DFT results

Cd3ZnHgSe4Te (Cm)
functional: Stillinger-Weber (force field)
volume: 27.9 Å³/atom

Li2SnI6 (R-3, no. 148)
functional: vdW-DF3-opt2
volume: 33.8 Å³/atom

Cd2HfO4 (C2/m, no. 12)
functional: DFT (LDA)
volume: 12.9 Å³/atom

HfGe2Si3N8 (R-3m, no. 166)
functional: DFT (r2SCAN)
volume: 9.7 Å³/atom

Tl2HgSiSe4 (I-42m, no. 121), -1.5% (100) biaxial strain
functional: DFT (PBEsol)
volume: 25.8 Å³/atom

SrMg2Bi2 (I4/mmm, no. 139), -2% (001) biaxial strain
functional: PBEsol+D3
volume: 29.1 Å³/atom

NiIn2 (P4/mmm, no. 123)
functional: DFT (r2SCAN)
volume: 19.5 Å³/atom

HgZn4SeTe4 (Cm, no. 8), -0.75% (001) biaxial strain
functional: PET-OMAD-S (machine-learned potential)
volume: 27.8 Å³/atom